Computed values

Ta3Ni/a-SiO2 stack
functional: r2SCAN meta-GGA
remark: a learned potential made the glass
unrelaxed work of separation: 1.901 J/m²

Ru3Zr/a-SiO2 stack
functional: r2SCAN meta-GGA
remark: a learned potential made the glass
unrelaxed work of separation: 1.596 J/m²